First-principles data

cluster of 3 Rh atoms on α-cristobalite SiO$_{2}$(101) with 4.9 surface F per nm² by r2SCAN+rVV10 (remark: this method missed its lab check; reactions weren't searched for, so a lower one may exist) → energy of a form that breaks surface bonds, relative to the lowest intact form -0.60 eV
6-atom Cu cluster adsorbed on Cl-passivated Si(100)-2×1, one Cl bonded to every dimer atom by r2SCAN+rVV10 (remark: this method missed its lab check; reactions weren't searched for, so a lower one may exist) → energy of a form that breaks surface bonds, relative to the lowest intact form -2.93 eV